Calculated properties

Formula; System; Functional; Remark; Adsorption energy before reaction (negative if bound) [eV]; Reaction energy (from the separated reactants to the separated products) [eV]; Reaction energy (from the separated reactants to the adsorbed products, before desorption) [eV]; Desorption energy of the gaseous product [eV]
Cl-covered Si(001)-2×1, strained by +3.0% in its plane; "reaction H2(g) + Cl* → H* + HCl(g) (exchange with a surface group; the two bonds swap partners) at a surface Si atom, 2.51 nm² cell"; rev-vdW-DF2//r2SCAN+rVV10; not checked against measurements; -0.04; 0.79; 0.65; 0.14